Crystal, Space group, Case, Functional, Remark, "Vertical optical ionization energy, hole to the valence band, initial charge state +5 [eV]"
monoclinic HfO2, P21/c, "P on O's site, on the O site with 4 Hf neighbours at a mean 2.20 Å, net spin 0 μB at charge +5 and 1 μB at charge +4, in a metastable form at charge +5", DFT (r2SCAN), it has rearranged away from the named sites; one charge is never the lowest (negative U); an unsure charge correction; the host also self-traps holes; such energies were too low in their lab check, 3.70